Task: estimate the HSE06 ΔSCF on r2SCAN+rVV10 geometries result for a Mo atom (bonded to 6 C) of intact adsorbed Mo(CO)6 on fluorinated monoclinic HfO2(001), with 7.6 bridging F per nm² (coverage 0.95 per nm²) (remark: its lab check passed, but had no case like this; one of several forms of this termination; the surface is metastable, as it has a lower form; its calibration, in a metal, may not carry over; less sure for a transition metal in a compound).
Answer: core-level Mo 3d5/2 binding energy (from the vacuum level of the adsorbate-free surface, calibrated to one measured line) 235.00 eV

Q: What does r2SCAN ΔSCF on r2SCAN+rVV10 geometries give for a surface Mo atom (bonded to 10 Mo, and to Ni of the adsorbate; level with the adsorbate-free surface's top heavy atom) beside intact adsorbed NiCp2 on Mo(110) (clean surface) (0.89 nm⁻² coverage) (remark: its lab check passed, but had no case like this; partly dissociated, with a bond stretched by over 18%; at best metastable, as a reacted form is lower)?
A: The core-level Mo 3d5/2 binding energy (from the Fermi level, calibrated to one measured line) is 227.70 eV, the core-level Mo 3d5/2 binding-energy shift (relative to the substrate's own line) is -0.19 eV, the initial-state part of the Mo 3d5/2 shift (relative to the substrate's own line) is -0.08 eV and the final-state (screening) part of the Mo 3d5/2 shift (relative to the substrate's own line) is -0.11 eV.

Q: What does PBEsol ΔSCF on r2SCAN+rVV10 geometries give for a Mo atom (bonded to 6 F, and to O of the surface) of intact adsorbed MoF6 on hydroxyl-terminated hexagonal La$_{2}$O$_{3}$(0001) with a surface OH density of 10.0 nm⁻² (0.83 nm⁻² coverage) (remark: its lab check passed, but had no case like this; one of several forms of this termination; the surface is metastable, as it has a lower form; its calibration, in a metal, may not carry over; a bond of the surface opens; a little less sure, as it converged slowly; less sure for a transition metal in a compound)?
A: The core-level Mo 3d5/2 binding energy (from the vacuum level of the adsorbate-free surface, calibrated to one measured line) is 236.86 eV.

Task: estimate the LAK ΔSCF on r2SCAN geometries result for a Mo atom (bonded to 2 O at 2.06 to 2.09 Å and 9 Mo at 2.64 to 3.48 Å; bonded to the added O; in the electrode's outer plane) at interstitial O (1.5 Å outside the electrode's outer plane) in a stack of Mo(110)–monoclinic HfO$_{2}$(010)–Mo(110) junction with O added at an areal density of 5.6 nm⁻² (remark: atoms' shifts narrowly missed their lab check; one small model of the interface).
Answer: core-level Mo 3d5/2 binding energy (from the Fermi level, calibrated to one measured line) 228.29 eV and core-level Mo 3d binding-energy shift (relative to the mean line inside the electrode without the defect) 0.10 eV